Calculated properties

According to ωB97M-V/SMD//B3LYP-D4, the first intermediate in the aqueous cleavage of the Si-N bond of SiF3-NHSiH3 (a cluster model of silicon nitride) by OH⁻ (3 further explicit waters, etchant at 1 mol/L, associative path; at this point: adduct) has a Wiberg bond index (WBI) for the Si-N bond to the departing group of 0.73, an IAO-derived charge of the silicon center of 1.95 e, an IAO charge q(N) of the leaving atom of -1.19 e and a WBI of the newly formed Si–O bond of 0.69.
According to ωB97M-V/SMD//B3LYP-D4, the fifth transition state in the aqueous cleavage of the Si-N bond of Si(NH2)F2-NH2 (a cluster model of silicon nitride) by HF with H3O⁺ (3 further explicit waters, etchant at 1 mol/L, its parts already together, associative path; at this point: Si-N breaks) has a Wiberg bond index (WBI) for the Si-N bond to the departing group of 0.06, an IAO-derived charge of the silicon center of 2.01 e and an IAO charge q(N) of the leaving atom of -0.86 e.
According to ωB97M-V/SMD//B3LYP-D4, the first transition state in the aqueous cleavage of the Si-N bond of SiF3-NH2 (a cluster model of silicon nitride) by acid hydrolysis with H3O⁺ (3 further explicit waters, etchant at 1 mol/L, associative path; at this point: Si-O forms and H transfer) has a Wiberg bond index (WBI) for the Si-N bond to the departing group of 0.89, an IAO-derived charge of the silicon center of 2.01 e, an IAO charge q(N) of the leaving atom of -1.05 e and a Wiberg index of the developing Si···O bond of 0.24.
According to ωB97M-V/SMD//B3LYP-D4, the first transition state (TS1) for breaking the Si-N bond of the Si3N4 model cluster Si(NH2)2F-NHSiH3 with NH2O⁻(aq) (3 further explicit waters, etchant at 1 mol/L, associative path; at this point: Si-O forms) has a Wiberg bond index (WBI) for the Si-N bond to the departing group of 0.78, an IAO-derived charge of the silicon center of 1.82 e, an IAO charge q(N) of the leaving atom of -1.21 e and a Wiberg index of the developing Si···O bond of 0.11.
At the ωB97M-V/SMD//B3LYP-D4 level, the first intermediate in the aqueous cleavage of the Si-N bond of Si(SiH3)(NH2)2-NHSiH3 (a cluster model of silicon-rich nitride) by acid hydrolysis with H3O⁺ (3 further explicit waters, etchant at 1 mol/L, associative path; at this point: adduct) shows a Wiberg bond index (WBI) for the Si-N bond to the departing group of 0.79, an IAO-derived charge of the silicon center of 1.35 e, an IAO charge q(N) of the leaving atom of -1.17 e and a WBI of the newly formed Si–O bond of 0.40.
At the ωB97M-V/SMD//B3LYP-D4 level, the fifth intermediate in the aqueous cleavage of the Si-N bond of Si(NHSiH3)3-NH2 (a cluster model of silicon nitride) by HF with H3PO4 (3 further explicit waters, etchant at 1 mol/L, its parts already together, associative path; at this point: adduct) shows a Wiberg bond index (WBI) for the Si-N bond to the departing group of 0.44, an IAO-derived charge of the silicon center of 1.75 e, an IAO charge q(N) of the leaving atom of -0.76 e and a WBI of the newly formed Si–F bond of 0.44.
According to ωB97M-V/SMD//B3LYP-D4, the fourth transition state in the aqueous cleavage of the Si-N bond of Si(NH2)3-N(SiH3)2 (a cluster model of silicon nitride) by HF with HCl (3 further explicit waters, etchant at 1 mol/L, its parts already together, associative path; at this point: Si-F forms) has a Wiberg bond index (WBI) for the Si-N bond to the departing group of 0.72, an IAO-derived charge of the silicon center of 1.74 e, an IAO charge q(N) of the leaving atom of -1.34 e and a Wiberg index of the developing Si···F bond of 0.10.
At the ωB97M-V/SMD//B3LYP-D4 level, the fourth transition state in the aqueous cleavage of the Si-N bond of SiF3-N(SiH3)2 (a cluster model of silicon nitride) by NH2OH (by its O) (3 further explicit waters, etchant at 1 mol/L, associative path; at this point: Si-N breaks) shows a Wiberg bond index (WBI) for the Si-N bond to the departing group of 0.14, an IAO-derived charge of the silicon center of 1.98 e and an IAO charge q(N) of the leaving atom of -1.15 e.